Calculated properties

| Formula | System | Theory | Remark | Formation energy relative to the as-built neutral site at charge 0 [eV] |
|---|---|---|---|---|
| a regular Si atom (as a self-trapping site) near the interface of HfO2/SiO2 on Si(110) | 2.4 Å into the amorphous SiO2 from interface 1, the upper (110) face of Si against SiO2, at a site bonded to 4 O, Fermi level at the VBM of Si | r²SCAN | one site in one model; not checked against measurements | 0.00 |